In₂ZnGeN₄ (space group I4̄, #82) was studied in PBEsol, where its E_f equals -0.12 eV/atom.

ordered MgSe₀.₄S₀.₂Te₀.₄ (space group Cm, #8) was studied in PBEsol, where its E_f equals -1.08 eV/atom.

BiSbSe₂Te (space group Cm, #8) was studied in vdW-DF3-opt1, where its E_f equals -0.28 eV/atom.

Within r2SCAN, ordered Zr₀.₅Ti₁.₅AgCu (space group I4mm, #107) is found to have an E_f of -0.07 eV/atom.

Within PBEsol, Rb2AgTlI4 (space group P2/m) is found to have an E_f of -1.03 eV/atom.

Pd₄Sn (space group Cmmm, #65) was studied in vdW-DF, where its E_f equals -0.22 eV/atom.

Within WC, Ti3NbC3N (space group Amm2) (remark: doubtful: it includes the strain energy of another functional's geometry) is found to have an E_f of -1.22 eV/atom.

La₄InAgS₈ (space group F4̄3m, #216) was studied in PET-OMAD-S (machine-learned potential), where its E_f equals -1.47 eV/atom.